First-principles data

formula & case & method & remark & ΔH(298 K) relative to separated reactants [kJ/mol] \\
\hline
reactant-side complex in the gas-phase protolytic ligand exchange SnCl4 + (CH3)2NNH2 → Sn(CH3N(CH3)NH)Cl3 + HCl & 2S+1 = 1 & PW6B95-D3(BJ)//ωB97X-D3(BJ) & not checked against measurements & -76.3 \\
product complex of the gas-phase abstraction Al(CH3CH(CH3)O)(CH3)2 + NH2 → Al(CH3C(CH3)O)(CH3)2 + NH3 & multiplicity = 2 & r2SCAN-D4//ωB97X-D3(BJ) & not checked against measurements & -176.2 \\
an intermediate of the gas-phase ligand exchange Ti(CH3)3I + Al(CH3)3 → Ti(CH3)4 + Al(CH3)2I & singlet, with both the old and the new bonds, off the path & PBE0-D3(BJ)//ωB97X-D3(BJ) & not checked against measurements & -30.5 \\
the reactant complex of the gas-phase ligand exchange RuF5 + Al(CH3)2Cl → RuClF4 + Al(CH3)2F & quartet & PBE0-D3(BJ)//ωB97X-D3(BJ) & not checked against measurements & -140.3 \\
reactant-side complex (gas-phase protolysis, W(NH$_{2}$)F$_{5}$ + NH$_{3}$ → W(NH$_{2}$)$_{2}$F$_{4}$ + HF) & multiplicity = 1 & PBE0-D3(BJ)//ωB97X-D3(BJ) & not checked against measurements & -59.3 \\
pre-reaction complex of the gas-phase ligand exchange WHCl$_{4}$ + AlH$_{3}$ → WH$_{2}$Cl$_{3}$ + AlH$_{2}$Cl & multiplicity = 2 & ωB97M-V//ωB97X-D3(BJ) & not checked against measurements; strong spin-orbit coupling is left out & -110.8 \\
product complex for the gas-phase abstraction reaction InCl$_{3}$ + GeH$_{3}$ → InCl$_{2}$ + GeH$_{3}$Cl & multiplicity = 2 & PBE0-D3(BJ)//ωB97X-D3(BJ) & not checked against measurements & -89.8 \\
reactant-side complex (gas-phase protolysis, Ti(CH$_{3}$O)$_{3}$F + CH$_{3}$OH → Ti(CH$_{3}$O)$_{4}$ + HF) & multiplicity = 1 & PBE0-D3(BJ)//ωB97X-D3(BJ) & not checked against measurements & -34.2 \\